Simulation summary

magnesium (space group I4/mmm), r2SCAN lattice parameters and atomic positions by PBEsol + Boltzmann transport with a constant mean free path (remark: the same calculation in r2SCAN missed its lab check; in the main functional it relaxed into a higher symmetry; the lattice has imaginary phonons at 295 K in one or more functionals) => apparent charge-carrier density from the modulus of the mean Hall constant at 295 K 16.4 ×10²² cm⁻³, Hall mobility at 295 K normalized to a 1 nm mean free path 0.497 cm² V⁻¹ s⁻¹
RuB2 (space group Pmmn), r2SCAN structure, axes a < c < b by HSE06 + Boltzmann transport with a constant mean free path (remark: the same calculation in r2SCAN missed its lab check) => apparent charge-carrier density from the modulus of the mean Hall constant at 295 K 4.05 ×10²² cm⁻³, Hall mobility at 295 K normalized to a 1 nm mean free path 0.677 cm² V⁻¹ s⁻¹
LiCu2Ge (space group Fm-3m), r2SCAN lattice parameters and atomic positions by r2SCAN + Boltzmann transport with a constant mean free path (remark: this method missed its lab check) => apparent charge-carrier density from the modulus of the mean Hall constant at 295 K 3.92 ×10²² cm⁻³, Hall mobility at 295 K normalized to a 1 nm mean free path 1.70 cm² V⁻¹ s⁻¹
NiAs-type niobium monosulfide, r2SCAN lattice parameters and atomic positions by r2SCAN+SOC + Boltzmann transport with a constant mean free path (remark: the same calculation in r2SCAN missed its lab check; the lattice has imaginary phonons at 295 K in one or more functionals) => apparent charge-carrier density from the modulus of the mean Hall constant at 295 K 4.36 ×10²² cm⁻³, Hall mobility at 295 K normalized to a 1 nm mean free path 1.79 cm² V⁻¹ s⁻¹
Ca3Al2Si2 (space group Immm), r²SCAN geometry, a < b < c setting by r2SCAN + Boltzmann transport with a constant mean free path (remark: this method missed its lab check; so anisotropic that a polycrystal's value can lie far from the mean) => apparent charge-carrier density from the modulus of the mean Hall constant at 295 K 2.74 ×10²² cm⁻³, Hall mobility at 295 K normalized to a 1 nm mean free path 0.606 cm² V⁻¹ s⁻¹
Zr5Sn3S (space group P63/mcm), r2SCAN structure by LAK + Boltzmann transport with a constant mean free path (remark: the same calculation in r2SCAN missed its lab check; so anisotropic that a polycrystal's value can lie far from the mean) => apparent charge-carrier density from the modulus of the mean Hall constant at 295 K 11.9 ×10²² cm⁻³, Hall mobility at 295 K normalized to a 1 nm mean free path 0.172 cm² V⁻¹ s⁻¹
GeNb3S6 (space group P6_3/mcm), r2SCAN lattice parameters and atomic positions by r2SCAN + Boltzmann transport with a constant mean free path (remark: this method missed its lab check; so anisotropic that a polycrystal's value can lie far from the mean) => apparent charge-carrier density from the modulus of the mean Hall constant at 295 K 0.520 ×10²² cm⁻³, Hall mobility at 295 K normalized to a 1 nm mean free path 3.43 cm² V⁻¹ s⁻¹
LuNiSn (space group Pnma), at the r2SCAN equilibrium geometry, lattice constants ordered b < a < c by r2SCAN+SOC + Boltzmann transport with a constant mean free path (remark: the same calculation in r2SCAN missed its lab check) => apparent charge-carrier density from the modulus of the mean Hall constant at 295 K 2.73 ×10²² cm⁻³, Hall mobility at 295 K normalized to a 1 nm mean free path 1.32 cm² V⁻¹ s⁻¹